At the PBEsol on HSE06 geometries level, the Cr_Si defect in α-quartz silicon(IV) oxide (charge -2, spin 2, about C2 symmetry, nucleus: O with 2 Si at 1.59 to 1.64 Å, 4.34 Å from the atom with the most spin, mean of 2 alike) shows a ¹⁷O Fermi contact term of -1.17 MHz, an axial component of the ¹⁷O hyperfine tensor, (A∥ − A_iso)/2 of -0.17 MHz, an e²qQ/h for ¹⁷O of -4.54 MHz and an integrated spin magnetization in the atom's Voronoi volume of 0.003 electrons. At the DD-PBE0 on HSE06 geometries level, the Mn_Hf defect in monoclinic hafnium(IV) oxide (charge -1, spin 2, about C1 symmetry, nucleus: O with 1 Mn at 1.93 Å and 2 Hf at 2.04 to 2.05 Å, 1.93 Å from the atom with the most spin) shows a ¹⁷O Fermi contact term of -0.49 MHz, an axial component of the ¹⁷O hyperfine tensor, (A∥ − A_iso)/2 of 2.04 MHz, an e²qQ/h for ¹⁷O of -2.93 MHz and an integrated spin magnetization in the atom's Voronoi volume of -0.013 electrons. At the PBEsol on HSE06 geometries level, the Y_Al defect in sapphire (aluminum(III) oxide) (charge +1, spin 1/2, about C1 symmetry, nucleus: O with 3 Al at 1.86 to 1.95 Å and 1 Y at 2.14 Å, 2.25 Å from the atom with the most spin) shows a ¹⁷O Fermi contact term of -28.7 MHz, an axial component of the ¹⁷O hyperfine tensor, (A∥ − A_iso)/2 of -31.8 MHz, an e²qQ/h for ¹⁷O of -2.32 MHz and an integrated spin magnetization in the atom's Voronoi volume of 0.195 electrons.